{"compound": "monoclinic Sr2GaSiAs", "space_group": "P21/m", "method": "DFT-HSE06", "remark": "doubtful: it includes the strain energy of another functional's geometry", "formation energy [eV atom⁻¹]": -0.69}
{"compound": "monoclinic Ge7C", "space_group": "Pm", "method": "DFT-HSE06", "remark": "doubtful: it includes the strain energy of another functional's geometry", "formation energy [eV atom⁻¹]": 0.32}
{"compound": "rhombohedral YAl3O6", "space_group": "R-3", "method": "DFT-HSE06", "formation energy [eV atom⁻¹]": -3.16}
{"compound": "tetragonal Hf2Co2Zn", "space_group": "P4/mbm", "method": "PET-OMat-S (machine-learned potential)", "formation energy [eV atom⁻¹]": -0.34}
{"compound": "rhombohedral La4Zn2Al", "space_group": "R-3m", "method": "DFT-r2SCAN", "formation energy [eV atom⁻¹]": -0.24}
{"compound": "hexagonal Hf4AuCdC2", "space_group": "P-6m2", "method": "DFT-PBEsol", "formation energy [eV atom⁻¹]": -0.69}
{"compound": "hexagonal CeCuPb", "space_group": "P63/mmc", "method": "DFT-HSE06", "formation energy [eV atom⁻¹]": -0.80}
{"compound": "trigonal BiSb5Se6Te3", "space_group": "P3m1", "method": "r²SCAN+D3(BJ)", "formation energy [eV atom⁻¹]": -0.22}
{"compound": "monoclinic Sn3Bi6SbAs2", "space_group": "C2/m", "method": "DFT-r2SCAN", "formation energy [eV atom⁻¹]": 0.12}
{"compound": "trigonal NaLa2Se3", "space_group": "P-3m1", "method": "SevenNet-0 (machine-learned potential)", "formation energy [eV atom⁻¹]": -1.86}
{"compound": "monoclinic Ge7S5Se2", "space_group": "C2/m", "method": "DFT-PBEsol", "formation energy [eV atom⁻¹]": -0.27}
{"compound": "Hf2SnC MAX phase", "method": "DFT-PBEsol", "formation energy [eV atom⁻¹]": -0.86}
{"compound": "Ba3PbO5", "space_group": "P-43m", "method": "DFT-r2SCAN", "formation energy [eV atom⁻¹]": -2.25}
{"compound": "PtPd2Sn", "space_group": "P4/mmm", "method": "TM", "remark": "doubtful: it includes the strain energy of another functional's geometry", "formation energy [eV atom⁻¹]": -0.56}
{"compound": "orthorhombic WMoRuCu", "space_group": "Pmm2", "method": "DFT-r2SCAN", "formation energy [eV atom⁻¹]": 0.19}
{"compound": "orthorhombic LiCN", "space_group": "Pmmn", "method": "RPA@r²SCAN", "remark": "doubtful: it includes the strain energy of another functional's geometry", "formation energy [eV atom⁻¹]": -0.34, "experiment": "LiCN (Pnma): formation enthalpy -0.418 eV/atom"}
{"compound": "trigonal NbCr3Al2C2", "space_group": "P3m1", "method": "DFT-PBEsol", "formation energy [eV atom⁻¹]": -0.27}
{"compound": "MgZnGa", "space_group": "P63/mmc", "method": "PET-OMat-S (machine-learned potential)", "formation energy [eV atom⁻¹]": -0.11}
{"compound": "trigonal ordered CaHg3S2.5Se1.5", "space_group": "P3m1", "method": "vdW-DF2", "formation energy [eV atom⁻¹]": -0.53}
{"compound": "tetragonal UPt5Al2", "space_group": "I4/mmm", "method": "r²SCAN-L", "remark": "doubtful: it includes the strain energy of another functional's geometry", "formation energy [eV atom⁻¹]": -0.92}
{"compound": "monoclinic InAl3N3Sb", "space_group": "Cm", "method": "optB88-vdW", "remark": "doubtful: it includes the strain energy of another functional's geometry", "formation energy [eV atom⁻¹]": -0.89}
{"compound": "trigonal Ti2SiWC4", "space_group": "P3m1", "method": "DFT-r2SCAN", "formation energy [eV atom⁻¹]": -0.08}
{"compound": "KAgCrO4", "space_group": "I-4", "method": "DFT-HSE06", "formation energy [eV atom⁻¹]": -1.37}
{"compound": "monoclinic AgCd2InSe4", "space_group": "Cm", "method": "DFT-PBEsol", "formation energy [eV atom⁻¹]": -0.44}